## Si(100)-(2×1):H with one H per dimer atom, reaction Si-H* + HfCpCl3 → Si-Cl* + HfH(C5H5)Cl2 (HfCpCl3 = trichloro(cyclopentadienyl)hafnium), at a gas pressure of 10 Pa, in a 1.18 nm² simulation cell
transition-state theory on r2SCAN+rVV10 results
remark: this method missed its lab check on sticking probabilities
log10 of the net rate per site in s⁻¹ at 150 °C, ignoring competing reactions: -11.2
log10 of the net rate per site in s⁻¹ at 250 °C, ignoring competing reactions: -9.4
log10 of the net rate per site in s⁻¹ at 350 °C, ignoring competing reactions: -8.1
log10 of the net rate per site in s⁻¹ at 450 °C, ignoring competing reactions: -7.2

## short-circuited capacitor of tetragonal P4mm BaTiO3(001) with Ir-terminated IrAl(001) electrodes, 16 cation planes thick, ending in TiO2 below and BaO above, CsCl-type IrAl strained to fit the film, abrupt single-domain model, polarized away from the top interface, planes counted from the interface that the polarization points away from
r2SCAN+rVV10 results
remark: not checked against measurements; the electrode is strained by up to 6.2%
electronic density of states D(E_F) in cation layer 7: 0.0018 per eV per cation
electronic density of states D(E_F) in cation layer 8: 0.12 per eV per cation
electronic density of states D(E_F) in cation layer 9: 0.0016 per eV per cation
electronic density of states D(E_F) in cation layer 10: 0.14 per eV per cation
electronic density of states D(E_F) in cation layer 11: 0.0023 per eV per cation
electronic density of states D(E_F) in cation layer 12: 0.22 per eV per cation